{"formula": "reaction Co(CH2CHCH2)(CO)3(g) + Si2Cl6(g) → Co(SiCl3)(CO)3(g) + SiCl3CH2CHCH2(g)", "xc": "ωB97X-D3(BJ)", "distance between the Co and C atoms of the reacting bond in the first reactant [Å]": 1.99, "Mayer bond order of the first reactant's reacting cobalt–carbon bond": 1.93, "Hirshfeld partial charge on the Co atom of the first reactant [e]": -0.02, "reacting Si–Si bond distance in reactant 2 [Å]": 2.31, "Mayer bond order (MBO) of the second reactant's reacting Si–Si bond": 0.90, "q(Si) (Hirshfeld, reacting atom of reactant 2) [e]": 0.24}